First-principles data

P at the Se position in ordered ZnSe0.25S0.75 (P-43m) (an ordered alloy, in the growth that favours it most, with chemical potentials relative to the elements of -0.4 eV for P and -1.5 eV for Se) was studied in r2SCAN with HSE06 band edges (remark: not checked against measurements), where its formation energy at the VBM for charge state +3 equals 1.41 eV, its formation energy at the VBM for charge state +2 equals 1.12 eV, its formation energy at the VBM for charge state +1 equals 1.08 eV, its formation energy at the VBM for charge state -1 equals 2.02 eV and its defect formation energy with E_F halfway between the VBM and CBM equals 0.50 eV. H at the P position in ordered In0.25Al0.75P (P-43m) (an ordered alloy, with the pure elements as reservoirs) was studied in hybrid DFT (HSE06) (remark: not checked against measurements), where its defect formation energy with E_F halfway between the VBM and CBM equals 3.40 eV, its thermodynamically stable charge state at E_F = E_VBM + E_g/2 equals 0.00 e, its formation energy at the VBM for charge state +2 equals 1.44 eV, its formation energy at the VBM for charge state 0 equals 3.40 eV, its formation energy at the VBM for charge state -1 equals 5.51 eV and its formation energy at the VBM for charge state -2 equals 7.81 eV. Within ωB97M-V/SMD//B3LYP-D4 with no outer waters, the aqueous conversion of [Ce(C2H3O2)2(OH)(H2O)3] (distorted dodecahedral, doublet, ligand bound by 4 carboxyl O) to [Ce(C2H3O2)2(OH)(H2O)2] (pentagonal bipyramidal, doublet, ligand bound by 4 carboxyl O) (balanced by liquid water; ligand, in any protonation state: acetate) (remark: not checked against measurements) is found to have a ΔG⦵ at 25 °C of 5.7 kJ mol⁻¹. Within r2SCAN with half a core hole, an O atom (neighbours Zn at 1.91 Å (which has 4 O), Zn at 2.00 Å (5 O), In at 2.11 Å (6 O), Zn at 2.40 Å (5 O)) in amorphous In-Zn oxide (In:Zn = 1:2) (defect-free, quenched sample 3, 1 eV broadening, energy scale calibrated to ZnO's measured peak) (remark: such values missed their lab check; a learned potential made the glass) is found to have an onset energy of the oxygen K-edge NEXAFS spectrum at the 0.25 Mb level of 531.71 eV, a centroid energy of the O K-edge absorption spectrum between 528 and 548 eV of 538.56 eV, an energy of the 1st of 2 peaks in the oxygen K-edge X-ray absorption spectrum of 534.1 eV and an energy position of oxygen K-edge XANES peak 2 of 2 of 539.4 eV. Within PBE0-D3(BJ)//ωB97X-D3(BJ), the Ga(C2H5)2(NH2)···NH3 precursor complex on the gas-phase protolysis pathway to Ga(C2H5)(NH2)2 + C2H6 (singlet) (remark: not checked against measurements) is found to have a ΔH_298 with respect to the isolated reactants of -58.8 kJ mol⁻¹. Within DFT (r2SCAN), (111) cleavage through a layer of substitutional Mn on Cu sites in Cu (Fm-3m) (18.09 Mn per nm² or 1 per primitive cell of the plane, neutral cell, cut between atomic planes 2.06 Å apart, with Mn on the relaxed surface after cleaving) is found to have a net Bader charge of manganese of 0.12 e, a minimum Mn-Mn distance of 2.527 Å, a vertical position of Mn with respect to the outermost host atom (positive outward) of 2.17 Å and an atomic magnetic moment of manganese of 3.55 μB. Within LAK on r2SCAN geometries, an In atom (with a share of the trapped electrons; neighbours O at 2.13, 2.15 and 2.24 Å; nearest metal Zn at 3.20 Å; 1.56 Å from the defect) at an O vacancy (charge 0; the missing O was bonded to 3 In; nearest metals In at 1.6 Å, In at 2.0 Å, In at 2.4 Å, Zn at 3.1 Å and In at 3.5 Å) in amorphous In-Zn oxide (In:Zn = 2:1) (remark: such values missed their lab check, which had only other elements; a learned potential made the glass) is found to have a ¹¹⁵In quadrupole coupling C_Q (eQV_zz/h) of 308 MHz and a quadrupole asymmetry parameter η of 0.43. CN dissociation (CN* → C* + N*) on Mo(321) with atomic carbon preadsorbed at 9.0 nm⁻² (1.11 nm² cell) was studied in RPBE//rev-vdW-DF2 (remark: not checked against measurements; the surface itself rearranges; the search may have missed a lower arrangement of the layer; may include a further rebuilding of the surface), where its Δ_rE for separately adsorbed species equals -0.66 eV. Within DFT (r2SCAN), a Zn atom (bonded to 3 O and 1 H; to 4 O without the defect; 1.89 Å from the defect) at an O vacancy holding two H (charge +2; as one H on metal and a hydroxyl; the missing O was bonded to 4 Zn; nearest metals Zn at 1.7 Å, Zn at 2.0 Å, Zn at 2.2 Å, Zn at 2.6 Å and In at 3.1 Å) in amorphous In-Zn-O with In:Zn = 1:5 (remark: not checked against measurements; a learned potential made the glass; includes a lasting rearrangement of the glass; without the cell's charged background, about 0.2 eV higher per unit of positive charge; with the core hole its sign may differ) is found to have an initial-state Zn 1s core-level binding energy shift relative to the Zn average in the defect-free film of 0.76 eV and an initial-state Zn 1s core-level shift (CLS) from the same atom's binding energy in the pristine structure of 0.72 eV. An interstitial Cu atom in ordered In0.5Al0.5P (P-4m2) was studied in r2SCAN with HSE06 band edges + a hydrogenic model with r2SCAN's band mass (remark: a lower state may be missing; less sure for a partly filled d or f shell), where its donor level (+1/0) above E_v equals 2.22 eV and its donor level (+1/0) below E_c equals 0.05 eV. Within DFT (r2SCAN), La at the Zr position next to C at the O position in ordered Hf0.5Zr0.5O2 (Pc) (polar orthorhombic phase, Hf and Zr in alternate (001) planes, charge +1, on the O site with 2 Hf at 2.13 to 2.25 Å and 2 Zr at 2.13 to 2.26 Å) (remark: such values missed their lab check, which had only other elements) is found to have a Zr 3d XPS binding energy shift from the pristine host (initial-state approximation, one atom 2.7 Å away from the defect center) of 0.19 eV. Within transition-state theory on r2SCAN+rVV10, a Zn adatom on Al(100) (remark: this method missed its lab check on barriers) is found to have an adatom hop rate per path along the easy diffusion direction at 25 °C of 0.54 s⁻¹, an adatom hop rate per path along the easy diffusion direction at 100 °C of 230 s⁻¹, an adatom hop rate per path along the easy diffusion direction at 250 °C of 230000 s⁻¹ and an adatom hop rate per path along the easy diffusion direction at 400 °C of 1.1e+07 s⁻¹. Y at the Ni position in Ni2Al3 (P-3m1) was studied in PBEsol on r2SCAN geometries (remark: not checked against measurements), where its Y impurity formation energy, referenced to bulk Y and bulk Ni equals 3.20 eV. dicobalt hexacarbonyl tert-butylacetylene adsorbed on bare β-Ga2O3(010) (coverage 0.73 per nm², intact) was studied in rev-vdW-DF2//r2SCAN+rVV10 (remark: not checked against measurements; the surface is metastable, as it has a lower form), where its adsorption energy, defined as E(adsorbate/surface) − E(surface) − E(free adsorbate) equals -1.62 eV. Within B3LYP-D4/C-PCM, the NH3-assisted oxidation by H2O2 in water of the Ge-Si bond in a Ge(OH)3-SiH3 cluster representing SiGe (3 further explicit waters, etchant at 1 mol/L, its parts already together, multistep oxidation) (remark: this method missed its lab check; ωB97M-V's barriers for Ge and SiGe are far above those from measured etch rates) is found to have a free-energy increase ΔG at 25 °C between the two states identified by ωB97M-V as setting the barrier of 50.6 kJ mol⁻¹. Within r2SCAN+rVV10, a shorted capacitor of (0001)-oriented wurtzite-type GaN with (001)-oriented, IrO2-terminated SrIrO3 electrodes (8 cation planes thick, cubic perovskite SrIrO3 strained to fit the film, single domain, at the interface that the polarization points away from) (remark: not checked against measurements; an electrode reconstructed; an interface reacted) is found to have a number of contacts per unit area between film N and electrode O atoms of 1.3 per nm², a shortest N(film)–O(electrode) distance of 1.32 Å, a mean contact distance between the film's nitrogen and the electrode's oxygen atoms of 1.32 Å, a number of contacts per unit area between film Ga and electrode O atoms of 3.8 per nm², a shortest Ga(film)–O(electrode) distance of 1.87 Å and a mean contact distance between the film's gallium and the electrode's oxygen atoms of 1.90 Å. Within DFT-PBEsol, the band of the O-H stretch of weakly hydrogen-bonded OH bonded to Si (the lower in wavenumber of 2 such; one mode per cell) at the reacting site before the step O-HfBr3* + NH3 → O-HfBr2(NH2)* + HBr (earlier: HfBr4 binds at O-H and loses Br as HBr) on (101) surface of α-cristobalite SiO2 with 4.9 Q³ silanols/nm² (1.6 nm² cell) (remark: such values missed their lab check in r2SCAN+rVV10) is found to have a harmonic normal-mode frequency of 3428 cm^-1. Within PBEsol ΔSCF on r2SCAN+rVV10 geometries, an O atom (bonded to H and C; donating an H bond to O) of intact adsorbed hexafluoroacetylacetone (enol) on fluorinated m-HfO2(001) with 7.6 bridging F/nm² (coverage 0.95 per nm²) (remark: its lab check passed, but had no case like this; one of several forms of this termination; the surface is metastable, as it has a lower form; at best metastable, as a reacted form is lower) is found to have an O 1s core-level binding energy (CLBE, from the surface's pre-adsorption vacuum level, aligned to one measured peak) of 539.07 eV and an O 1s binding energy shift relative to the substrate peak of 2.55 eV. Within HSE06//r2SCAN+rVV10, anatase TiO2(001) fluorinated with 4.7 terminal F nm⁻², with 0.8 O nm⁻² each exchanged for 2 F (1.28 nm² cell) (remark: a rebuilt layer, which a real surface needn't reach) is found to have a highest occupied state of the slab's upper half relative to the vacuum level of -9.73 eV and a lowest unoccupied state in the upper half of the slab, referenced to the vacuum level of -5.78 eV. Within optB88-vdW//rev-vdW-DF2, the formation of SiCl3* and H* from SiHCl3* on the Ni/Si-terminated NiSi(111) slab with Cl preadsorbed at an areal density of 6.9 nm⁻² (1.16 nm² cell) (remark: the same calculation in rev-vdW-DF2 missed its lab check on clean surfaces' barriers; the barrier may be too high, as the path starts above the reactants' lowest state; the layer rearranges into a higher form than its reference, and a lower one may exist; it binds differently on the clean surface) is found to have a transition-state energy relative to that on the clean surface, both referenced to the gas phase of 0.83 eV. Within rev-vdW-DF2, NHNH* → 2 NH* on Rh(100) (remark: not checked against measurements) is found to have a Δ_rE for separately adsorbed species of -1.05 eV. interstitial Sn in OH-containing a-SiO2 at one OH group per six Si (Fermi level at mid-gap) was studied in DFT (r2SCAN) (remark: not checked against measurements; the glass is a bond-switching model; no lower charge was tried), where its most stable charge state equals 0.00 e. An open-type step running in the [11-2] direction on the (111) facet with titanium termination of TiN (Fm-3m) (unreconstructed, one layer high, from the vicinal (375) surface with terraces 7.4 Å wide, lowest-energy edge termination in PBEsol at midway chemical potentials, whose least coordinated atom is Ti with 3 neighbours, with 1 more N atom per period than the crystal and its terraces would have, for the Ti atom with 4 neighbours within 2.53 Å) was studied in DFT-PBEsol, where its z − z_bulk (z along the outward normal of the vicinal surface) equals -0.06 Å, its average bond length change relative to bulk equals -2.3 % and its mean energy of the filled d states (E_F set to zero) equals -2.93 eV. A Zn atom (neighbours O at 1.95, 1.97 and 2.04 Å; H at 1.61 Å; nearest metal Zn at 2.80 Å; 1.61 Å from the defect) at an O vacancy holding two H (charge 0; as two H on metals; the missing O was bonded to 1 In and 2 Zn; nearest metals Zn at 1.9 Å, In at 2.1 Å, Zn at 2.1 Å, Zn at 2.8 Å and Zn at 3.0 Å) in In-Ga-Zn oxide (amorphous, 5:1:6 metal atomic ratio) was studied in DFT (r2SCAN) (remark: such values missed their lab check; a learned potential made the glass; includes a lasting rearrangement of the glass; the sign means little, as η is near 1), where its C_Q(⁶⁷Zn) equals -15.5 MHz and its quadrupole asymmetry parameter η equals 0.95. Within DFT (r2SCAN), substitutionally Cl-doped MgZnO2 (Pmc21, 6.25% of O sites, 2.6×10²¹ cm⁻³) (ordered alloy, periodic array of neutral dopants, site beside 2 Mg and 2 Zn, at the undoped r2SCAN lattice, site symmetry m, no spin-orbit coupling) (remark: not checked against measurements) is found to have a computed intrinsic band gap of the host material of 2.657 eV. Within rev-vdW-DF2, the band of the Ge-H stretch of GeH bonded to three Ge (one mode per cell) at the reacting site after the step GeH4(g) → GeH3* + H* (at the two atoms of one dimer (bare Ge and bare Ge)) on clean Ge(001)-2×1 (2.6 nm² cell) (remark: the product may have lower forms) is found to have an average interatomic distance in the bonds that stretch of 1.562 Å. Within PBEsol ΔSCF on r2SCAN+rVV10 geometries, an O atom (in a molecule with no bond to the surface; bonded to H and C; accepting an H bond from N, donating an H bond to N) of intact adsorbed BuOH on NH2/NH-terminated β-Si3N4(0001) with 6.0 NH2 nm⁻² and 6.0 NH nm⁻² (coverage 0.67 per nm²) (remark: not checked against measurements) is found to have a core-level O 1s binding-energy shift (relative to O bonded to H and C in gaseous BuOH) of -2.56 eV. Within ωB97X-D3(BJ), the gas-phase protolysis Ni(tmeda)Cl2 + CH3CH(CH3)OH → Ni(CH3CH(CH3)O)(tmeda)Cl + HCl (tmeda: tetramethylethylenediamine) is found to have a ΔS_rxn at 298 K and 1 bar of -38.6 J/(mol K) and a ΣZPE(products) − ΣZPE(reactants) of -13.3 kJ mol⁻¹. Within HSE06-D3(BJ)//r2SCAN+rVV10, the etch step (*Si)2SiH2 → the surface without it + SiH2(g) (SiH2 leaving; once the site has reacted with 1 H2) on Si0.5Ge0.5(100)(2×1) with two H per dimer (one on each atom) (at the Si that starts bonded to H at 1.49, H at 1.49, Si at 2.35 and Si at 2.35 Å, whose 2.35 Å bond breaks, 1.22 nm² cell) (remark: r2SCAN+rVV10 missed its lab check on desorption; one random arrangement of the alloy) is found to have a reaction energy (products separated) of 5.02 eV. Within DFT (r2SCAN), an O atom (of a hydroxyl; neighbours Zn at 2.18 Å (which has 5 O), In at 2.27 Å (6 O), In at 2.37 Å (6 O); H at 0.970 Å; 0.97 Å from the defect) at interstitial H (charge -1; as a hydroxyl; nearest metals In at 2.4 Å, Zn at 2.5 Å, In at 2.7 Å, In at 2.9 Å and In at 2.9 Å) in amorphous In-Zn-O with In:Zn = 5:1 (remark: such values missed their lab check; a learned potential made the glass; it may ionize in a larger cell; metals trap two of the electrons, and in HSE06 such forms are almost never as stable as charge +1) is found to have a ¹⁷O C_Q of -6.31 MHz and a quadrupole asymmetry parameter η of 0.41. HCOO on the DMBD-covered Ru(10-15) surface (1.2 DMBD nm⁻²) (1.69 nm² cell, dmbd: 2,3-dimethylbutadiene) was studied in RPBE//rev-vdW-DF2 (remark: the same calculation in rev-vdW-DF2 missed its lab check on clean surfaces; the clean surface's cell may differ in width), where its change in adsorption energy relative to the clean surface (positive = weaker binding) equals 0.04 eV. Interstitial Be in MoP (P-6m2) was studied in optB86b-vdW on r2SCAN geometries (remark: not checked against measurements), where its heat of solution of Be from bulk beryllium equals 1.27 eV.